crystal; system; theory; remark; result
(0001) GaN capped with Al2SiO5; "O atom (bonded to 1 Si at 1.62 Å and 2 Al at 1.81 to 2.09 Å; 3.1 Å from the defect's centre; 3.1 Å into the amorphous Al2SiO5 from the interface at the Ga face (0001) of GaN) at a Ga dangling bond (backed by three N) with added OH (charge 0; 0.2 Å into the amorphous Al2SiO5 from the interface at the Ga face (0001) of GaN) in a stack"; HSE06 ΔSCF; "atoms' shifts narrowly missed their lab check; one small model of the interface"; core-level O 1s binding-energy shift (relative to the mean line inside the amorphous Al2SiO5 without the defect) -0.06 eV
aqueous conversion of [Mn(C3H2O4)(OH)(H2O)4]⁻ (octahedral, sextet, ligand bound by 1 carboxyl O) to [Mn(C3H2O4)(OH)(H2O)2]⁻ (trigonal bipyramidal, sextet, ligand bound by 2 carboxyl O); "balanced by liquid water; ligand, in any protonation state: malonate"; ωB97M-V/SMD//B3LYP-D4 with 12 explicit outer waters and a learned potential's vibrations; "not checked against measurements; unsure by about 10 kJ/mol"; standard Gibbs energy change at 25 °C 16.0 kJ/mol